DFT results

PBEsol run on Be4Te3Se in No. 38, +2% biaxial strain in the (010) plane (remark: without LO-TO splitting) finished: highest zone-center phonon frequency = 512 cm⁻¹